[r2SCAN+rVV10] a bilayer of PtSSe (Se-Pt-S from the bottom) on GaS with its upper layer shifted 5/12 of the cell's long diagonal from AbbA AbC stacking, sites lettered from the bottom, anions in capitals, strained to a common lattice, AbbA BcA is at 1/3 (remark: not checked against measurements): energy relative to AbbA BcA stacking = 7.17 meV per unit cell, interlayer spacing between the facing atomic planes = 3.281 Å, electrostatic potential step (vacuum above minus below) = -846.0 mV
[DFT-LDA] bilayer of ZrSSe (Se-Zr-S from the bottom) on GaSe midway between AbbA BcA and AbbA CaB stacking, stacking notation starts at the bottom, capitals mark anions, common in-plane lattice imposed on the layers (remark: not checked against measurements): energy relative to AbbA BcA stacking = 25.03 meV per unit cell, interlayer spacing between the facing atomic planes = 3.105 Å, electrostatic potential step (vacuum above minus below) = -44.7 mV